Computed values

Task: estimate the r²SCAN ΔSCF on r²SCAN+rVV10 geometries result for a C atom (bonded to H, O and 2 C) of intact adsorbed iPrOH on clean (110) surface of GaAs (coverage 0.74 per nm²) (remark: not checked against measurements).
Answer: carbon 1s core-level binding-energy shift relative to carbon bonded to H, O and 2 carbon in gaseous 2-propanol -0.26 eV, initial-state part of the C 1s shift (relative to C bonded to H, O and 2 C in gaseous iPrOH) 1.43 eV and final-state (screening) part of the C 1s shift (relative to C bonded to H, O and 2 C in gaseous iPrOH) -1.69 eV

Task: estimate the PBEsol ΔSCF on r²SCAN+rVV10 geometries result for a C atom (bonded to 3 H and In; one of 3 alike) of intact adsorbed InMe3 on (NH2 + H)/AlN(10-10) (one Al-NH2 bond per top Al, one N-H bond per top N) (coverage 1.08 per nm²) (remark: not checked against measurements).
Answer: ΔBE(C 1s) vs. C bonded to 3 H and In in InMe3(g) -1.92 eV

Task: estimate the HSE06 ΔSCF on r²SCAN geometries result for the V_Si-As_Si complex in 4H-SiC in P63mc, #186 (4H polytype, charge -3, on the Si site with 4 C at 1.88 to 1.89 Å and the Si site with 4 C at 1.89 to 1.90 Å, atom: C with 2 Si at 1.79 Å and 1 As at 1.82 Å, 1.8 Å from the defect) (remark: such values missed their lab check).
Answer: C 1s BE shift referenced to the same crystallographic site in the pristine host -2.12 eV and ΔEB(C 1s) relative to the perfect-crystal C site average -2.14 eV

Task: estimate the r²SCAN ΔSCF on r²SCAN+rVV10 geometries result for a C atom (bonded to H and 2 C) of intact adsorbed PhSH on bare Co(0001) (coverage 1.19 per nm²) (remark: not checked against measurements; at best metastable, as a reacted form is lower).
Answer: core-level C 1s binding-energy shift (relative to C bonded to H and 2 C in gaseous PhSH, 1.39 and 1.39 Å from its heavy neighbours, after adding the adsorbate-free surface's work function) -0.39 eV, initial-state part of the C 1s shift (relative to C bonded to H and 2 C in gaseous PhSH, 1.39 and 1.39 Å from its heavy neighbours, after adding the adsorbate-free surface's work function) 2.45 eV and final-state (screening) part of the C 1s shift (relative to C bonded to H and 2 C in gaseous PhSH, 1.39 and 1.39 Å from its heavy neighbours, after adding the adsorbate-free surface's work function) -2.84 eV

Task: estimate the HSE06 ΔSCF on r²SCAN+rVV10 geometries result for a C atom (bonded to 2 H and C, and to Hf of the surface) of intact adsorbed C2H4 on clean (001)-oriented monoclinic HfO2 surface (coverage 0.95 per nm²) (remark: not checked against measurements; the surface is metastable, as it has a lower form; a bond of the surface opens).
Answer: C 1s BE shift (reference: C attached to C and 2 H in C2H4 vapor) -2.07 eV

Task: estimate the PBEsol ΔSCF on r²SCAN+rVV10 geometries result for a C atom (in C2H6Ga; bonded to 3 H and Ga; one of 2 alike) of the adsorbed product of the step N-H* + GaMe3 → N-GaMe2* + CH4 on (NH2 + H)/GaN(10-10) (one Ga-NH2 bond per top Ga, one N-H bond per top N) (coverage 1.01 per nm²) (remark: not checked against measurements; the product may have lower forms).
Answer: C 1s XPS chemical shift vs. gas-phase Ga(CH3)3 (C bonded to 3 H and Ga) -1.67 eV

Task: estimate the PBEsol ΔSCF on r²SCAN+rVV10 geometries result for a C atom (in C3H9Si; bonded to 3 H and Si; one of 3 alike) of reacted SiMe3Cl (split into C3H9Si (on O) and Cl (on Ga)) on hydroxyl-terminated beta-Ga2O3 (010) surface carrying 5.8 OH/nm² at terminal sites and 5.8 OH/nm² at bridging sites (coverage 0.73 per nm²) (remark: not checked against measurements; other products may be lower).
Answer: C 1s core-level shift with respect to C bound to 3 H and Si in gaseous trimethylchlorosilane -0.82 eV

Q: What does r²SCAN ΔSCF on r²SCAN+rVV10 geometries give for a C atom (in C3H6O; bonded to O and 2 C, and to C of the surface) of reacted acetone (turned into C4H9O (with CH3 from the slab, on Si)) on amorphous SiO2 terminated with 2.1 OSiMe3 and 2.1 OH per nm² (coverage 0.69 per nm²) (remark: not checked against measurements; one small patch, and a learned potential made the glass; the surface is metastable, as it has a lower form; other products may be lower)?
A: The core-level C 1s binding-energy shift (relative to C bonded to O and 2 C in gaseous acetone) is -2.27 eV, the initial-state part of the C 1s shift (relative to C bonded to O and 2 C in gaseous acetone) is -0.87 eV and the final-state (screening) part of the C 1s shift (relative to C bonded to O and 2 C in gaseous acetone) is -1.40 eV.

Task: estimate the PBEsol ΔSCF on r²SCAN+rVV10 geometries result for a C atom (bonded to 2 H and 2 C; 2.7 Å above the adsorbate-free surface's top heavy atom) of intact adsorbed Ru(EtCp)2 on distorted, bare (100) slab of cubic TaN (coverage 0.65 per nm²) (remark: not checked against measurements; the thin slab distorts; the surface is metastable, as it has a lower form; a lower magnetic state wasn't used; partly dissociated, with a bond stretched by over 18%; the slab is probably too thin, so it may be 0.4 eV off; a bond of the surface opens).
Answer: core-level C 1s binding-energy shift (relative to C bonded to 2 H and 2 C in gaseous Ru(EtCp)2, after adding the adsorbate-free surface's work function) -1.51 eV

Q: What does HSE06 ΔSCF on r²SCAN+rVV10 geometries give for a C atom (bonded to H and 2 C; one of 5 alike) of intact adsorbed aniline on anatase TiO2(001) hydroxylated to 4.7 terminal OH groups/nm² (coverage 0.78 per nm²) (remark: not checked against measurements; the real surface's full reconstruction is left out)?
A: The ΔEB C 1s vs. gas-phase aniline C bonded to H and 2 C, mean over 5 such atoms is 0.02 eV.

Q: What does HSE06 ΔSCF on r²SCAN+rVV10 geometries give for a C atom (in C7H12NOZr; bonded to H, 2 C and Zr; one of 5 alike) of the adsorbed product of the step O-Zr(C5H5)(NMe2)2* + H2O → O-Zr(C5H5)(NMe2)(OH)* + HNMe2 (earlier: ZrCp(NMe2)3 binds at O-H and loses NMe2 as HNMe2) on amorphous Ta2O5 with a surface OH density of 4.7 nm⁻² (coverage 0.79 per nm²) (remark: not checked against measurements; one small patch, and a learned potential made the glass; the surface is metastable, as it has a lower form; the product may have lower forms)?
A: The C 1s BE shift referenced to C bonded to H, 2 C and Zr in gas-phase ZrCp(NMe2)3 is -0.06 eV.

Q: What does HSE06 ΔSCF on r²SCAN+rVV10 geometries give for a C atom (in C5HF6O2; bonded to O and 2 C; one of 2 alike) of reacted hexafluoroacetylacetone (enol) (split into C5HF6O2 (on Y) and H (on O)) on hydroxylated bixbyite Y2O3(111), with 3.1 bridging OH per nm² (coverage 0.52 per nm²) (remark: not checked against measurements; other products may be lower; less sure, as electrons probably drifted into a level that the hole pulls down)?
A: The core-level C 1s binding-energy shift (relative to C bonded to O and 2 C in gaseous Hhfac, a mean over 2 such atoms) is -2.45 eV.

Task: estimate the RPBE ΔSCF on r²SCAN+rVV10 geometries result for a C atom (bonded to 3 H and N; one of 2 alike) of intact adsorbed SiMe3(NMe2) on bare Ta(110) (coverage 0.81 per nm²) (remark: not checked against measurements).
Answer: core-level C 1s binding-energy shift (relative to C bonded to 3 H and N in gaseous SiMe3(NMe2), after adding the adsorbate-free surface's work function) -0.62 eV

Q: What does r²SCAN ΔSCF on r²SCAN+rVV10 geometries give for a C atom (in C2H5; bonded to 2 H and C, and to Zn of the surface) of reacted GaEt3 (split into C4H10Ga (on O) and C2H5 (on Zn)) on hydroxylated wurtzite ZnO(0001), with 5.6 bridging OH per nm² (coverage 0.92 per nm²) (remark: not checked against measurements; the slab has an unscreened polarization field; other products may be lower)?
A: The ΔEB(C 1s) vs. C bonded to 2 H, C and Ga in the free GaEt3 molecule is -3.24 eV, the initial-state component of the C 1s BE shift referenced to C with 2 H, C and Ga neighbors in gaseous Ga(C2H5)3 is -1.70 eV and the final-state (screening) part of the C 1s shift (relative to C bonded to 2 H, C and Ga in gaseous GaEt3) is -1.54 eV.

Q: What does PBEsol ΔSCF on HSE06 geometries give for a C atom (bonded to 4 Si at 1.86 to 2.00 Å; 2.8 Å from the defect's centre; 1.3 Å into the 4H-SiC from the interface at the Si face (0001) of 4H-SiC) at interstitial H (charge -1; 1.5 Å into the amorphous SiO2 from the interface at the Si face (0001) of 4H-SiC) in a stack of nitrided SiO2 on the polar faces of 4H-SiC (remark: atoms' shifts narrowly missed their lab check; one small model of the interface; includes a wider rearrangement of the stack; atoms move off their sites)?
A: The C 1s binding energy shift with respect to the average in the interior of defect-free 4H-SiC is -0.74 eV, the ΔE_init(C 1s) relative to the mean binding energy inside defect-free 4H-SiC is -0.71 eV and the screening contribution to the C 1s binding-energy shift, referenced to the average peak position inside the 4H-SiC without the defect is -0.03 eV.

Q: What does r²SCAN ΔSCF on r²SCAN+rVV10 geometries give for a C atom (bonded to 3 H and C; one of 3 alike) of intact adsorbed SiH3(NiPr2) on clean C54 TiSi2(001) surface (coverage 0.64 per nm²) (remark: not checked against measurements; the thin slab distorts; the surface is metastable, as it has a lower form; a bond of the surface opens; the hole is probably overscreened in this small cell; a charge-transfer final state, so the main line may lie higher)?
A: The EB(C 1s) + Φ(adsorbate-free surface) − EB(C 1s, C bonded to 3 H and C in SiH3(NiPr2) gas) is -1.50 eV and the final-state part of ΔBE(C 1s) vs. C bonded to 3 H and C in SiH3(NiPr2)(g) (work function Φ of the adsorbate-free surface added) is -1.48 eV.

Task: estimate the RPBE ΔSCF on r²SCAN+rVV10 geometries result for a C atom (bonded to H and 2 C, and to Ru of the surface; C-C 1.44 to 1.45 Å, C-surface Ru 2.40 Å) of intact adsorbed CpH on (0001) face of ruthenium with 25% of its hcp hollows filled by oxygen in a 2×2 superstructure (coverage 0.99 per nm²) (remark: not checked against measurements; a bond of the surface opens).
Answer: core-level C 1s binding-energy shift (relative to C bonded to H and 2 C in gaseous CpH, 1.35 and 1.46 Å from its heavy neighbours, after adding the adsorbate-free surface's work function) -0.92 eV

Task: estimate the PBEsol ΔSCF on r²SCAN+rVV10 geometries result for a C atom (bonded to O and 2 C, and to O of the surface) of intact adsorbed hexafluoroacetylacetone (enol) on bare hexagonal La2O3(0001) surface (coverage 0.83 per nm²) (remark: not checked against measurements; a little less sure, as it converged slowly).
Answer: C 1s core-electron binding energy (CEBE) shift relative to C attached to O and 2 C in hexafluoroacetylacetone vapor, with heavy neighbors 1.23, 1.43 and 1.54 Å away -1.33 eV

Task: estimate the PBEsol ΔSCF on r²SCAN+rVV10 geometries result for a C atom (bonded to 2 H and 2 C; C-C 1.52 to 1.53 Å) of intact adsorbed BuPO3H2 on amorphous Al2O3 with a surface OH density of 7.2 nm⁻² (coverage 0.45 per nm²) (remark: not checked against measurements; one small patch, and a learned potential made the glass; the surface is metastable, as it has a lower form).
Answer: core-level C 1s binding-energy shift (relative to C bonded to 2 H and 2 C in gaseous BuPO3H2, 1.52 and 1.52 Å from its heavy neighbours) -0.75 eV

Q: What does r²SCAN ΔSCF on r²SCAN+rVV10 geometries give for a C atom (in C8H23N4Ti; bonded to 2 H and N, and to 3 W of the surface; one of 2 alike) of reacted Ti(NMe2)4 (split into C8H23N4Ti (on W) and H (on W)) on W(110) (clean surface) (coverage 0.88 per nm²) (remark: not checked against measurements; other products may be lower)?
A: The core-level C 1s binding-energy shift (relative to C bonded to 3 H and N in gaseous Ti(NMe2)4, a mean over 8 such atoms, after adding the adsorbate-free surface's work function) is -0.45 eV, the initial-state part of the C 1s shift (relative to C bonded to 3 H and N in gaseous Ti(NMe2)4, a mean over 8 such atoms, after adding the adsorbate-free surface's work function) is 2.85 eV and the final-state (screening) part of the C 1s shift (relative to C bonded to 3 H and N in gaseous Ti(NMe2)4, a mean over 8 such atoms, after adding the adsorbate-free surface's work function) is -3.30 eV.

Q: What does RPBE ΔSCF on r²SCAN+rVV10 geometries give for a C atom (in C4H10O3P; bonded to 3 H and C) of reacted BuPO3H2 (split into C4H10O3P (on Mo) and H (on O)) on Mo(110), with half a layer of O in threefold hollows (2×1) (coverage 0.55 per nm²) (remark: not checked against measurements; other products may be lower; the hole is probably overscreened in this small cell)?
A: The core-level C 1s binding-energy shift (relative to C bonded to 3 H and C in gaseous BuPO3H2, after adding the adsorbate-free surface's work function) is -0.46 eV.

Task: estimate the HSE06 ΔSCF on r²SCAN+rVV10 geometries result for a C atom (bonded to H, N and C; one of 2 alike) of intact adsorbed pyridine on clean (111) surface of Cu2O (coverage 0.81 per nm²) (remark: not checked against measurements; another termination may be more stable; the surface is metastable, as it has a lower form; includes a rearrangement of the slab; less sure, as electrons probably drifted into a level that the hole pulls down).
Answer: C 1s core-level shift relative to the C bonded to H, N and C in gas-phase pyridine 0.07 eV

Q: What does RPBE ΔSCF on r²SCAN+rVV10 geometries give for a C atom (bonded to 3 H and C; one of 3 alike) of intact adsorbed tBuNH2 on Ir(111) (clean surface) (coverage 0.98 per nm²) (remark: not checked against measurements)?
A: The core-level C 1s binding-energy shift (relative to C bonded to 3 H and C in gaseous tBuNH2, after adding the adsorbate-free surface's work function) is -0.57 eV.

Task: estimate the PBEsol ΔSCF on r²SCAN+rVV10 geometries result for a C atom (bonded to 3 H and C; one of 3 alike) of intact adsorbed tBuOH on Rh(111) (clean surface) (coverage 1.01 per nm²) (remark: not checked against measurements).
Answer: core-level C 1s binding-energy shift (relative to C bonded to 3 H and C in gaseous tBuOH, after adding the adsorbate-free surface's work function) -0.83 eV

Task: estimate the PBEsol ΔSCF on r²SCAN+rVV10 geometries result for a C atom (in C12H9Co2O6; bonded to 2 C, and to 2 Pt of the surface) of reacted dicobalt hexacarbonyl tert-butylacetylene (split into C12H9Co2O6 (on Pt) and H (on Pt)) on Pt(111) (clean surface) (coverage 0.94 per nm²) (remark: not checked against measurements; other products may be lower).
Answer: core-level C 1s binding-energy shift (relative to C bonded to 2 C and 2 Co in gaseous CCTBA, after adding the adsorbate-free surface's work function) -0.61 eV

Q: What does RPBE ΔSCF on r²SCAN+rVV10 geometries give for a C atom (bonded to 3 H and Al; one of 3 alike) of intact adsorbed AlMe3 on TiN(111) with a full NH adlayer extending the nitrogen sublattice (coverage 1.08 per nm²) (remark: not checked against measurements; an idealized termination; the hole is probably overscreened in this small cell)?
A: The ΔBE(C 1s) vs. C bonded to 3 H and Al in AlMe3(g) (adsorbate-free surface work function added) is -3.31 eV.

Task: estimate the PBEsol ΔSCF on r²SCAN+rVV10 geometries result for a C atom (in C4H14N3Ti; bonded to 3 H and N; one of 4 alike) of the adsorbed product of the step N-Ti(NMe2)3* + NH3 → N-Ti(NH2)(NMe2)2* + HNMe2 (earlier: Ti(NMe2)4 binds at N-H and loses NMe2 as HNMe2) on β-Si3N4(0001) with 6.0 NH2 and 6.0 NH per nm² (coverage 0.67 per nm²) (remark: not checked against measurements; the product may have lower forms).
Answer: carbon 1s core-level binding-energy shift relative to C bonded to 3 H and N in gaseous Ti[N(CH3)2]4, mean of 8 atoms of this kind -1.03 eV

Task: estimate the PBEsol ΔSCF on r²SCAN+rVV10 geometries result for a C atom (in CH3O; bonded to 3 H and O) of the adsorbed product of the step MeOH → OMe* + H* (MeOH dissociates at a bond to H) on adsorbate-free Ge(100) with buckled Ge-Ge dimers in a p(2×2) arrangement (coverage 0.78 per nm²) (remark: not checked against measurements; the product may have lower forms).
Answer: C 1s CLS (reference: C bonded to 3 H and O in gas-phase MeOH) -1.97 eV

Q: What does HSE06 ΔSCF on r²SCAN+rVV10 geometries give for a C atom (in C5H2F6O2; bonded to O and 2 C, and to Si of the surface) of reacted hexafluoroacetylacetone (enol) (inserted into a surface Si-Si bond) on silicon (100) surface (2×1) whose dimers each carry one hydrogen atom and one NH2 group, with all the groups on the same side of the row (coverage 0.85 per nm²) (remark: not checked against measurements; other products may be lower)?
A: The C 1s core-electron binding energy (CEBE) shift relative to C attached to O and 2 C in hexafluoroacetylacetone vapor, with heavy neighbors 1.23, 1.43 and 1.54 Å away is -3.54 eV.

Q: What does PBEsol ΔSCF on r²SCAN+rVV10 geometries give for a C atom (in C6H16NSi; bonded to 3 H and C; one of 4 alike) of reacted SiH3(NiPr2) (split into C6H16NSi (on Cu) and H (on Cu)) on Cu(100) (clean surface) (coverage 0.99 per nm²) (remark: not checked against measurements; other products may be lower; the hole is probably overscreened in this small cell; a charge-transfer final state, so the main line may lie higher)?
A: The EB(C 1s) + Φ(adsorbate-free surface) − EB(C 1s, C bonded to 3 H and C in SiH3(NiPr2) gas) is -0.70 eV.

Q: What does PBEsol ΔSCF on r²SCAN+rVV10 geometries give for a C atom (in C2H6In; bonded to 3 H and In; C-In 2.17 Å) of reacted InMe3 (split into C2H6In (on In and P) and CH3 (on P)) on bare InP(110) (coverage 0.68 per nm²) (remark: not checked against measurements; other products may be lower)?
A: The ΔBE(C 1s) vs. C bonded to 3 H and In in InMe3(g) is -1.36 eV.

Q: What does r²SCAN ΔSCF on r²SCAN+rVV10 geometries give for a C atom (bonded to 2 H and 2 C; one of 2 alike) of intact adsorbed BuOH on OH-terminated m-ZrO2(-111) (4.5 bridging OH nm⁻²) (coverage 0.75 per nm²) (remark: not checked against measurements; a bond of the surface opens)?
A: The core-level C 1s binding-energy shift (relative to C bonded to 2 H and 2 C in gaseous BuOH, a mean over 2 such atoms) is -0.49 eV, the initial-state part of the C 1s shift (relative to C bonded to 2 H and 2 C in gaseous BuOH, a mean over 2 such atoms) is 0.58 eV and the final-state (screening) part of the C 1s shift (relative to C bonded to 2 H and 2 C in gaseous BuOH, a mean over 2 such atoms) is -1.07 eV.